Computed values

* Rh3Zn8 in C2/m: DFT-r2SCAN C44 101 GPa, C55 42.4 GPa, C66 75.0 GPa, C15 -8.8 GPa, C25 -11.7 GPa, C35 11.3 GPa
* Sn2CuY in P4/nmm, 119Sn nuclear gamma resonance (NGR) spectrum: DFT-r2SCAN mean isomer shift δ with respect to CaSnO3 or SnO2 2.07 mm/s
* PdIrScY in F-43m: DFT-r2SCAN lightness in the CIE L*a*b* color space 79, CIE a* 1, b* (CIELAB color) 23, C*_ab 23
* RbBiCdTe3 in P21/m: r2SCAN+rVV10 average Rb Bader charge 0.80 e, average Bi Bader charge 0.85 e, average Cd Bader charge 0.53 e, average Te Bader charge -0.73 e
* VNi2TeSe2 in P21/m: r2SCAN+rVV10 magnitude of the V spin magnetic moment with spin-orbit coupling 1.05 μB
* Ga7CuLa2 in P4mm: DFT-r2SCAN elastic shear modulus 42.2 GPa, Young's modulus (Y) 107 GPa, Poisson ratio (ν) 0.27, crystallographic density D_x 6.99 g/cm3, B 79.1 GPa, universal anisotropic index 0.48
* Pd4La2CaGe3 in P-4m2: DFT-r2SCAN interband ε_2 at 3 eV 10, interband ε_2 at 5 eV 6.9
* PdNiLa in P-6m2: DFT-r2SCAN interband ε_2 at 0.5 eV 35, interband ε_2 at 0.75 eV 26, interband ε_2 at 1 eV 27, interband ε_2 at 1.25 eV 28, interband ε_2 at 1.5 eV 28, interband ε_2 at 2 eV 24